Calculated properties

GW (G0W0@PBE) gives cubic lead(II) titanate (relaxed from Pmmm) a calculated bandgap energy of 2.83 eV.